DFT results

PtPdCd2 (space group C2/m) | r²SCAN | density of states within about 0.4 eV of the Fermi level 0.424 states/eV per atom
hcp aluminum, V(Al)^{×} defect, 36-atom cell, chemical potentials of the pure elements | GGA-PBE (remark: doubtful: it includes the strain energy of another functional's geometry) | formation energy 0.66 eV; vs measured: Al (Fm-3m): vacancy formation energy = 68 kJ/mol